HSE06 on r2SCAN geometries predicts that an O atom (bonded to 3 In and 1 Ga at 1.83 to 2.48 Å) in amorphous InGaZnO4 of low density (5.53 g/cm³) (defect-free, quenched sample 8) (remark: such values missed their lab check; a learned potential made the glass) has a ¹⁷O C_Q of -2.63 MHz.

r2SCAN with semicore states gives an O atom (bonded to 1 In, 1 Ga and 2 Zn at 1.86 to 2.32 Å) in amorphous phase of In-Ga-Zn-O with 1:3:2 cation stoichiometry (melt-quench model no. 5, without defects) (remark: such values missed their lab check; a learned potential made the glass) a ¹⁷O C_Q of -2.90 MHz.

r2SCAN with semicore states gives an O atom (bonded to 4 In at 2.10 to 2.18 Å) in amorphous In-Zn oxide (In:Zn = 1:1) (defect-free, quenched sample 2) (remark: such values missed their lab check; a learned potential made the glass; the sign means little, as η is near 1) a ¹⁷O C_Q of 1.47 MHz.

r2SCAN meta-GGA predicts that an O atom (bonded to 1 In and 2 Ga at 1.82 to 2.20 Å) in amorphous phase of In-Ga-Zn-O with 2:1:1 cation stoichiometry (melt-quench model no. 4, without defects) (remark: such values missed their lab check; a learned potential made the glass; the sign means little, as η is near 1) has a ¹⁷O C_Q of 4.61 MHz and an electric field gradient asymmetry parameter of 0.95.